Calculated properties

Q: What does HSE06 give for a 2D form of HfSnS2Se2 in Pm (2-layer) (remark: doubtful)?
A: The EA is 6.11 eV.

Task: estimate the HSE06@PBE result for a sheet of Ge2PBr.
Answer: EA 3.97 eV

Task: estimate the PBEsol result for the (11-20) surface plane of LaYO3 (lanthanum yttrium oxide) in P3m1 (thickness t = 3.8 Å).
Answer: EA 1.51 eV

Task: estimate the LDA result for the (010) surface of M'-YTaO4 in P2/c (16.6 Å film).
Answer: EA 3.75 eV

Task: estimate the PBEsol result for the (010) surface plane of GeSi3C in Cm (thickness t = 7.1 Å).
Answer: EA 4.82 eV

Task: estimate the PBE result for a 2D form of ordered AsSbBr1.5Cl1.5I3 (remark: doubtful).
Answer: EA 4.16 eV

Q: What does rev-vdW-DF2 give for a sheet of Si3H in P-3m1 (1 layer)?
A: The EA is 3.92 eV.

Task: estimate the PBE+D3 result for a 2D form of BiSbSeTe2.
Answer: EA 4.38 eV

Q: What does PBEsol give for a (11-20) thin film of ordered Cd0.5Hg0.5Te (roughly 9 Å in thickness, a {110} face of the cubic parent, outermost tellurium substituted with selenium)?
A: The EA is 4.63 eV.

Q: What does HSE06@PBE give for the (11-20) surface plane of CuPt-ordered GaP0.5As0.5 (thickness t = 4.0 Å)?
A: The EA is 4.06 eV.

Q: What does HSE06 give for the (010) surface plane of SnGeSi in Cm (8.4-Å-thick slab passivated with hydrogen)?
A: The EA is 3.25 eV.

Task: estimate the PBEsol result for the (110) surface of GeSe2 in Pa-3 (9.6 Å film).
Answer: EA 4.04 eV